Computed values

Crystal & Space group & Case & Theory & Remark & Average outward movement of the atoms coordinating the defect site [Å] & Largest displacement of a host atom [Å] \\
\hline
YRuAl₁₁ & P-1, triclinic & neutral missing aluminum atom (VAl) (next to 12 Al, 1 Ru and 1 Y), supercell of 26 atoms & r2SCAN meta-GGA & - & -0.022 & 0.203 \\
PbGe₃ & P-4m2, tetragonal & neutral missing germanium atom (VGe) (next to 2 Ge and 2 Pb), supercell of 32 atoms & DFT (PBEsol) & - & -0.428 & 0.633 \\
Ag6TeO8 & R-3 & neutral Ag vacancy, 30-atom cell & DFT (PBEsol) & - & 0.085 & 0.173 \\
K₄AgAuP₂ & C2/m, monoclinic & neutral missing potassium atom (VK), supercell of 32 atoms & r2SCAN meta-GGA & - & -0.082 & 0.569 \\
YNbN₂ & Pnma, orthorhombic & neutral missing niobium atom (VNb), supercell of 32 atoms & r2SCAN meta-GGA & - & 0.133 & 0.231 \\
SnGeSb₄Te₈ & Pm, monoclinic & neutral tellurium-on-antimony antisite (TeSb) (site 2 of 4), supercell of 28 atoms & r2SCAN+D3(BJ) & - & 0.058 & 0.175 \\
Co₃NiGe₈ & C2, monoclinic & neutral missing germanium atom (VGe) (site 2 of 4), supercell of 36 atoms & r2SCAN meta-GGA & - & 0.001 & 0.382 \\
MgHgSeTe & Pmm2, orthorhombic & neutral tellurium-on-selenium antisite (TeSe), supercell of 32 atoms & r2SCAN meta-GGA & - & 0.141 & 0.229 \\
YScAsSe & R3m, rhombohedral & neutral missing selenium atom (VSe), supercell of 52 atoms & r2SCAN meta-GGA & - & 0.030 & 0.077 \\
SrPd2ZnGa & I-4m2 & neutral Zn vacancy, 25-atom cell & r2SCAN meta-GGA & doubtful: the cell's symmetry or starting geometry may have kept it from a lower structure & -0.591 & 0.604 \\
Ag₄Al₃ & R3m, rhombohedral & neutral silver-on-aluminum antisite (AgAl) (site 2 of 3), supercell of 28 atoms & r2SCAN meta-GGA & - & 0.023 & 0.053 \\
FeRhPdZn & F-43m, cubic & neutral missing rhodium atom (VRh), supercell of 32 atoms & r2SCAN meta-GGA & - & -0.054 & 0.079 \\
Cd3HgTe4 & P3m1 & neutral Cd vacancy (site 2 of 3), 32-atom cell & r2SCAN meta-GGA & - & -0.200 & 0.275 \\
MgCoZn₁₂ & C2/m, monoclinic & neutral missing zinc atom (VZn) (site 2 of 4), supercell of 28 atoms & r2SCAN meta-GGA & - & -0.092 & 0.410 \\
tetragonal CsAgCl₂ & - & neutral missing cesium atom (VCs), supercell of 32 atoms & r2SCAN meta-GGA & - & 0.052 & 0.192 \\
ZrNbGe₂Sb₂ & P4mm, tetragonal & neutral zirconium-on-germanium antisite (ZrGe), supercell of 24 atoms & r2SCAN meta-GGA & - & 0.063 & 0.113 \\